First-principles data

thallium silver telluride (TlAgTe₂) (P4/nmm, no. 129), (001) facet by DFT (r2SCAN) => surface energy per unit area 0.17 J/m^2
MnSiO₃ (C2/c, no. 15), (111̄) facet by r2SCAN+U => surface energy per unit area 1.14 J/m^2